First-principles data

BaPdS<sub>2</sub> [No. 63], (1 1 0)-oriented surface, film thickness 17.0 Å by HSE06 -> surface energy σ 0.34 J/m²
Y6Ru5Ag [Immm], (001) surface, 14.3 Å film by r2SCAN -> surface energy σ 1.74 J/m²
Ta10Ge7 [P-31m], (10-11) surface, 8.4 Å film by LDA (remark: doubtful: it includes the strain energy of another functional's geometry) -> surface energy σ 2.12 J/m²
ordered BaPd<sub>3</sub>Ga<sub>0.5</sub>Al<sub>0.5</sub> [No. 148], (11-20)-oriented surface, film thickness 6.6 Å by HSE06 (remark: doubtful: it includes the strain energy of another functional's geometry) -> surface energy σ 0.96 J/m²
HgGa<sub>4</sub>P<sub>4</sub>Se [No. 160], (11-20)-oriented surface, film thickness 7.8 Å by PET-OMat-S (machine-learned potential) -> surface energy σ 0.52 J/m²
Bi2Si2O7 [C2/m], (110) surface, 11.1 Å film by SevenNet-0+D3(BJ) (machine-learned potential) -> surface energy σ 0.78 J/m²
IrPt<sub>8</sub> [No. 139], (1 1 0)-oriented surface, film thickness 17.6 Å by vdW-DF2 (remark: doubtful: it includes the strain energy of another functional's geometry) -> surface energy σ 1.33 J/m²
Ru3Rh [Imm2], (100) surface, 6.7 Å film by HSEsol (remark: doubtful: it includes the strain energy of another functional's geometry) -> surface energy σ 3.75 J/m²